Formula, Space group, Method, Formation energy [eV per atom]
BiOS, "I4/mmm, #139", DFT-r2SCAN, -0.88